First-principles data

With HSE06 on r2SCAN+rVV10 geometries, we obtain for polar orthorhombic (Pca21) Hf0.5Zr0.5O2 with Y on 6.25% of the cation sites, Ti on 3.12% of the cation sites and compensating vacancies on 1.56% of the O sites (stress-free, one quasi-random Zr15Hf14Y2TiO63 cell, lowest unconstrained path found for polarization reversal in 32 formula units) (remark: not checked against measurements) a transition-state energy for polarization switching, relative to the initial polar state of 24.9 meV per formula unit.

Calculations on a Zn atom (bonded to 4 O; 3.58 Å from the defect) at interstitial H (charge +1; as a hydroxyl; nearest metals Zn at 2.3 Å, Zn at 2.4 Å, In at 2.6 Å, In at 2.6 Å and In at 2.8 Å) in amorphous In-Ga-Zn oxide (In:Ga:Zn = 3:1:2) with LAK on r2SCAN geometries (remark: such values missed their lab check; a learned potential made the glass) yield a nuclear quadrupole coupling constant C_Q of ⁶⁷Zn of -14.6 MHz.

With ωB97M(2)//PBE0-D3(BJ), we obtain for the gas-phase reaction Si(NMe2)3(OEt) → Si(NMe2)3 + OEt (remark: not checked against measurements) a reaction enthalpy for bond cleavage at 298 K of 510.5 kJ mol⁻¹.

Calculations on decohesion between adjacent (311) planes in Si (elemental silicon) (space group Fd-3m) with DFT-r2SCAN (remark: this method missed its lab check; leaves out plastic flow and lattice trapping) yield a mode I critical stress intensity factor from the Griffith criterion, minimized over crack-front directions of 0.72 MPa m^0.5 and a Griffith K_Ic for the toughest crack-front direction of 0.73 MPa m^0.5.